MgRuNiAl (110) (space group F4̄3m), 4.2 Å thin film; r2SCAN+rVV10; electronic DOS in a window of about ±0.2 eV centered on the Fermi energy: 1.203 states/eV per atom
Mo₃N₂ (101̄1) (space group R3̄m), 4.9 Å thin film; HSE12s; electronic DOS in a window of about ±0.2 eV centered on the Fermi energy: 0.360 states/eV per atom